Si2N2O (space group Cmc21), Ni on Si's site, charge -1, spin 3/2, about C1 symmetry, nucleus: Si with 1 O at 1.59 Å and 3 N at 1.73 to 1.74 Å, 3.15 Å from the atom with the most spin by r2SCAN on HSE06 geometries (remark: the isotropic part lacks core polarization) -> A_iso(²⁹Si) -4.98 MHz, silicon-29 dipolar hyperfine coupling constant (A∥ − A_iso)/2 -1.01 MHz
a-In–Ga–Zn–O with cation ratio In:Ga:Zn = 3:2:1, O atom (neighbours Ga at 1.84 Å (which has 4 O), Ga at 2.00 Å (5 O), Zn at 2.05 Å (4 O), Zn at 2.18 Å (5 O)), defect-free, melt-quenched sample 7, broadened by 1 eV, energy scale aligned to the experimental peak of ZnO by LAK with a full core hole on r2SCAN geometries (remark: not checked against measurements; a learned potential made the glass) -> O K-edge XANES peak height (absolute cross section, peak 1 of 2) 1.17 Mb, O K-edge absorption cross section at the 2nd of 2 peaks 0.89 Mb
alpha-Al2O3 (space group R-3c), N_O–Zr_Al complex, charge state +1, total spin 1/2, approximate point group C1 by PBEsol on HSE06 geometries -> net unpaired spin on all aluminum atoms combined 0.01 electrons, net unpaired spin on all nitrogen atoms combined 0.73 electrons, net unpaired spin on all oxygen atoms combined 0.25 electrons, net unpaired spin on all zirconium atoms combined 0.02 electrons
carbon diffusion along the Σ5 (210)[001] symmetric tilt grain boundary in fcc silver by RPBE (remark: the same calculation in r2SCAN missed its lab check) -> Em of interstitial C along [001] 0.26 eV, Em of interstitial C along [1-20] 0.31 eV
a shorted capacitor of polar (Pca21) Hf0.5Zr0.5O2 (001) between O-ended IrO2(100) electrodes, 8 cation planes thick, ordered alloy, rutile IrO2 strained to fit the film, abrupt single-domain model, polarization counted from cubic fluorite, with 1/2 O removed for each outermost cation at its top interface, polarized away from the top interface, planes counted from the interface that the polarization points away from by r2SCAN+rVV10 (remark: not checked against measurements) -> DOS at the Fermi level in cation layer 7 0.0026 per eV per cation, DOS at the Fermi level in cation layer 8 0.043 per eV per cation
InAlP2 (P-4m2) with Be on 12.5% of the Al sites (1.4×10²¹ cm⁻³), ordered alloy, periodic array of neutral dopants, at the undoped r2SCAN lattice, no spin-orbit coupling by LAK on r2SCAN geometries (remark: not checked against measurements) -> energy difference between the valence band edge and the Fermi level (Ev − EF) 0.276 eV, εc − εF 2.586 eV
ZrN (space group Fm-3m), free-standing 1.78 nm thick (110) film, 11-layer slab by RPBE on rescaled r2SCAN geometries -> DOS at EF 0.445 states/(eV atom)
complex of one oxygen vacancy and 2 hydrogen atoms near the a-La2O3/a-SiO2 interface, 1.8 Å deep in a-La2O3, measured from interface 1 by HISS (remark: one site in one model; a metastable level in HSE06; the passivant doesn't stay bonded at the defect; includes a wider rearrangement of the stack; its depth differs with its charge; the same calculation in HSE06 missed its lab check) -> (+3/+2) charge transition level above the VBM of amorphous La2O3 2.10 eV
Mn_Cu substitutional defect at the Σ5(310)[001] STGB in fcc Cu, uniaxial tensile strain along the GB normal at 0 K with fixed transverse dimensions, one manganese atom per 0.20 nm² of GB, bicrystal of 40 sites, 3.6 Å wide at its narrowest, 12 Å between GBs by RPBE (remark: not checked against measurements) -> relative change in ideal tensile strength σ_max from the clean-boundary value 18.7 %
Mo (space group Im-3m), ordered alloy with Y on 1 of 16 Mo sites, charge-neutral Mo15Y cell with Pm-3m symmetry, uniaxial tensile loading along [100], all other stress components relaxed to zero by DFT-r2SCAN (remark: not checked against measurements; earlier instabilities weren't tested) -> theoretical tensile strength, taken at the first true-stress peak 25.5 GPa, engineering strain corresponding to the ideal tensile strength 12.5 %, solute-induced relative change in the host's ideal strength in tension -19.2 %
SiClI3 on (110)-oriented tetragonal MoSi2 with a mixed Mo/Si terminating layer by r2SCAN+rVV10//rev-vdW-DF2 (remark: the same calculation in rev-vdW-DF2 missed its lab check) -> adsorption energy (negative values indicate binding) -3.00 eV, ΔEf [HCl(g)/SiH4(g)/HI(g)/H2(g) reference] -5.86 eV
fluorine-terminated m-HfO2(001) with a bridging F density of 7.6 nm⁻², C atom (in C5HF6O2; bonded to 3 F and C; C-F 1.32 to 1.39 Å, C-C 1.55 Å) of reacted hexafluoroacetylacetone (enol) (split into C5HF6O2 (on Hf) and H (on O)), at a coverage of 0.95/nm² by r2SCAN ΔSCF on r2SCAN+rVV10 geometries (remark: its lab check passed, but had no case like this; one of several forms of this termination; the surface is metastable, as it has a lower form; other products may be lower; less sure, as electrons probably drifted into a level that the hole pulls down) -> EB(C 1s) (adsorbate-free surface E_vac = 0, calibrated to one experimental line) 298.44 eV
an O vacancy near the interface of Al2O3 on As-terminated In0.5Ga0.5As(001), 1.3 Å into the amorphous Al2O3 from interface 2, the lower As-terminated (001) face of In0.5Ga0.5As against Al2O3, at a site bonded to 3 Al by DFT-HSE06 (remark: one site in one model) -> integrated spin density in charge state +2 0.00 Bohr magnetons, closest Al–Al distance across the vacancy at charge +2 3.07 Å
hydroxylated monoclinic ZrO2 (-111) facet with 4.5 μ-OH groups per nm², C atom (in C16H41HfN4; bonded to 3 H and C; one of 8 alike) of reacted Hf(NEt2)4 (turned into C16H41HfN4 (with H from the slab, on O)), at a coverage of 0.56/nm² by HSE06 ΔSCF on r2SCAN+rVV10 geometries (remark: not checked against measurements; other products may be lower) -> core-level C 1s binding-energy shift (relative to C bonded to 3 H and C in gaseous Hf(NEt2)4) -0.33 eV
Mg on S's site in free-standing monolayer 2H-WS2 by DFT-HSE06 (remark: a lower bound, as the guest's own compounds aren't counted; not checked against measurements) -> W-rich formation energy for charge state q = 0, with magnesium supplied from its hcp metal 2.07 eV, S-rich formation energy for charge state q = 0, with magnesium supplied from its hcp metal 3.45 eV
aqueous cleavage of the Si-H bond in SiH(NH2)2-H (cluster model of H-rich nitride or polysilazane) by HF2⁻, extra explicit waters: 3, etchant: 1 M, mechanism: associative, path: alternative to the lowest found by ωB97M-V/C-PCM//B3LYP-D4 (remark: this method missed its lab check) -> free energy of activation ΔG_act (25 °C, max. rise from reactants or any prior minimum) 100.1 kJ mol⁻¹